r2SCAN+rVV10 with HSE06 band edges run on orthorhombic AlMgYSe4 (space group Imma, no. 74), Y-on-Mg antisite defect, in the growth that favours it most (remark: Its formation energy is below zero at every Fermi level, so either the crystal takes up this defect in bulk, or a competing phase that would limit it isn't listed) finished: defect formation energy with EF halfway between the VBM and CBM = -0.93 eV
r2SCAN with HSE06 band edges run on Y3AlO6 (space group Cmc21), interstitial Al, in the growth that favours it most finished: defect formation energy with EF halfway between the VBM and CBM = 1.57 eV
r2SCAN+rVV10 with HSE06 band edges run on monoclinic HfTl2Se3 (space group P21/m, no. 11), interstitial Se, in the growth that favours it most (remark: further charges may be stable) finished: defect formation energy with EF halfway between the VBM and CBM = 1.27 eV
r2SCAN with HSE06 band edges run on tetragonal VZnAgO4 (space group I-4, no. 82), Sr at the Ag position, in equilibrium with the phases into which the crystal would decompose (remark: further charges may be stable) finished: defect formation energy with EF halfway between the VBM and CBM = 1.19 eV
r2SCAN with HSE06 band edges run on rhombohedral TiZnF6 (space group R-3, no. 148), interstitial H atom, in the growth that favours it most finished: defect formation energy with EF halfway between the VBM and CBM = -0.23 eV
r2SCAN+rVV10 with HSE06 band edges run on monoclinic Sn2TeS3 (space group C2/m, no. 12), vacancy on the Te sublattice, in the growth that favours it most (remark: further charges may be stable) finished: defect formation energy with EF halfway between the VBM and CBM = 0.71 eV
r2SCAN with HSE06 band edges run on Mg2(BO3)F (space group Pnma), B vacancy, in the growth that favours it most finished: defect formation energy with EF halfway between the VBM and CBM = 3.94 eV
r2SCAN+rVV10 with HSE06 band edges run on 1T-HfS2, vacancy on the S sublattice, in the growth that favours it most (remark: further charges may be stable) finished: defect formation energy with EF halfway between the VBM and CBM = 0.93 eV
r2SCAN+rVV10 with HSE06 band edges run on monoclinic SiSe2 (space group P21/c, no. 14), B at the Si position, site 4e at 0.36 0.2 0.36, in the growth that favours it most finished: defect formation energy with EF halfway between the VBM and CBM = 0.33 eV
r2SCAN with HSE06 band edges run on rhombohedral HgMgO2 (space group R-3m, no. 166), Mg-on-Hg antisite defect, in equilibrium with the phases into which the crystal would decompose finished: defect formation energy with EF halfway between the VBM and CBM = 2.82 eV
r2SCAN+rVV10 with HSE06 band edges run on 2H-WS2 (space group P63/mmc), V on W's site, in the growth that favours it most finished: defect formation energy with EF halfway between the VBM and CBM = -0.39 eV
r2SCAN with HSE06 band edges run on monoclinic IrSbAs (space group P21/c, no. 14), vacancy on the As sublattice, in the growth that favours it most (remark: further charges may be stable) finished: defect formation energy with EF halfway between the VBM and CBM = 2.30 eV